Simulation summary

## Ge3C5 (P1)
DFT-LDA results
remark: doubtful: it includes the strain energy of another functional's geometry
energy of formation: 0.81 eV/atom